Calculated properties

formula, symmetry, system, method, remark, result, experimental value
PtSiZr, #62, "neutral Zr vacancy, pure-element reservoirs, 24-atom supercell", TPSS, doubtful: it includes the strain energy of another functional's geometry, formation enthalpy 4.30 eV, -
4H-carborundum, -, "substitutional P impurity at the C site (site 1 of 2), -1.6% (0001) epitaxial strain, dopant fraction 1/16", PBEsol, -, unit-cell parameter a 3.030 angstrom; lattice parameter c 10.30 angstrom; average of the 4 shortest interatomic distances from the doping site 2.136 angstrom; ΔV/V (per-atom volumes) 1.783 %, -
B₆Ni₂₀Sn₃, #225, "neutral B vacancy, 29-atom supercell", PBEsol, doubtful, total spin magnetic moment of the cell 0.002 μB; largest atomic spin magnetic moment 0.000 μB, -
4H-stannic sulfide, -, "ultrathin sheet, 4-layer-thick film", PBE+D3(BJ), doubtful, EA 5.33 eV, SnS2 (P-3m1): electron affinity 4.2 eV
Al₃AsP₂, #44, "(010) slab, 17.6 Å slab", PBE, -, theoretical bandgap 0.96 eV, -
NbS₆TaW, #8, -, optB88-vdW, doubtful, density of states within about 0.2 eV of the Fermi energy 0.248 states/eV per atom, -
IrInBi, F-43m, "(110) surface, 11.4 Å film", LDA, -, work function φ 4.62 eV, -
Ag2HgSiTe4, I-42m, "(100) surface, 6.3 Å film", PET-MAD-S 1.6 (machine-learned potential), -, surface energy 0.33 J/m^2, -
Al4P3Sb, R3m, "(11-20) surface, 6.0 Å film", PBEsol, -, surface energy 0.84 J/m^2, -
MnP-type nickel monogermanide, -, "(001) slab, 5.7 Å slab", revPBE, -, density of states within about 0.2 eV of the Fermi energy 0.550 states/eV per atom, -
ordered Na₀.₅Li₀.₅Ta₀.₂₅Nb₀.₇₅O₃, #146, -, r2SCAN+D3(BJ), -, E_f -2.81 eV/atom, -
Pb4O2SeTe, P2/m, -, PBE, -, bulk modulus 58 GPa, -
Sn2Sb2SeTe4, Cm, -, PBEsol, -, volume per atom 31.5 Å³ per atom, -
In2B, Pnnm, -, PBE+D4, -, theoretical bandgap 0.00 eV, -
ordered AlSb₀.₇₅As₀.₂₅, #215, -, rSCAN, -, electron effective mass 0.18 m_0, -
GeSiCSn, R3m, "(11-20) surface, 9.4 Å film", WC, -, density of states within about 0.2 eV of the Fermi energy 0.330 states/eV per atom, -